First-principles data

Calculations on Os(0001) (ε = +1%, T = 25 °C, p = 10 Pa) with VASP (RPBE) yield a lowest exchange energy with the second layer of 0.00 eV, a barrier of O + H of 1.51 eV, a barrier of OH + H of 0.98 eV and a log10 of the cleaning time in seconds of 11.4.

With our DFT code (PBE), we obtain for Pt/Rh(111) (ε = +0.5%, T = 250 °C, p = 10000 Pa) a lowest exchange energy with the second layer of 0.29 eV, a barrier of O + H of 0.78 eV, a barrier of OH + H of 0.20 eV and a log10 of the cleaning time in seconds of -4.86.

With our DFT code (PBE), we obtain for Os3Pt/Os(0001), 300 °C, 100 Pa a lowest exchange energy with the second layer of 1.25 eV, a barrier of O + H of 1.62 eV, a barrier of OH + H of 0.72 eV and a log10 of the cleaning time in seconds of 2.10.

With RPBE, we obtain for Os3Au/Os(0001) at −1.5% strain, 62 °C, 10000 Pa a lowest exchange energy with the second layer of 2.37 eV, a barrier of O + H of 1.65 eV and a barrier of OH + H of 0.93 eV.

Calculations on Pt3Ag/Ru(0001) at −1.5% strain, 120 °C with VASP (RPBE) yield a lowest exchange energy with the second layer of 1.10 eV, a M-CO stretch of atop CO of 469 cm⁻¹ and a C-O stretch of atop CO of 2050 cm⁻¹.

Calculations on Pt3Au/Pt(111) at 250 °C with VASP (RPBE) yield a lowest exchange energy with the second layer of 0.37 eV, a CO adsorption energy of -1.38 eV, a M-CO stretch of atop CO of 500 cm⁻¹ and a C-O stretch of atop CO of 2080 cm⁻¹.

Calculations on Pt/Ru(0001) (ε = −2%, T = 250 °C, p = 10000 Pa) with VASP (RPBE) yield a lowest exchange energy with the second layer of 0.44 eV, a barrier of O + H of 0.95 eV, a barrier of OH + H of 0.55 eV and a log10 of the cleaning time in seconds of -2.39.

Calculations on the Au3Ag layer on the (111) face of gold held at 180 °C and 100 Pa with RPBE yield a lowest exchange energy with the second layer of -0.10 eV, a barrier of O + H of 0.76 eV and a barrier of OH + H of 0.33 eV.